[r²SCAN+rVV10//rev-vdW-DF2] reaction H2* + F* → HF* + H* on Al-terminated γ-TiAl(110) (remark: the same calculation in rev-vdW-DF2 missed its lab check; only an estimate, as no saddle converged; the slab's lower magnetic state isn't used): activation barrier from the separately adsorbed reactants = 1.18 eV
[rev-vdW-DF2] the reaction H2* + Cl* → HCl* + H* on Ru/Si-terminated CsCl-type RuSi(110) (remark: this method missed its lab check): activation barrier from the separately adsorbed reactants = 0.76 eV
[r²SCAN+rVV10//rev-vdW-DF2] surface reaction SiF* + H* → HF* + Si* on the Si-terminated NiSi₂(111) surface (remark: the same calculation in rev-vdW-DF2 missed its lab check): activation barrier from the separately adsorbed reactants = 2.06 eV
[r²SCAN+rVV10//rev-vdW-DF2] reaction Ru(cymene)(chd)* + O* → Ru(cyclo[C(CH(CH2)(CH3))CHCHC(CH3)CHCH])(chd)* + OH* on Ru(10-15) precovered with 5.9 O per nm², 1.69 nm² cell, chd: 1,3-cyclohexadiene, cymene: p-cymene (remark: the same calculation in rev-vdW-DF2 missed its lab check on clean surfaces' barriers; the layer rearranges into a higher form than its reference, and a lower one may exist; an adsorbed state may be short-lived; it may split as it lands; the search may have missed a lower arrangement of the layer): activation barrier from the separately adsorbed reactants = 1.08 eV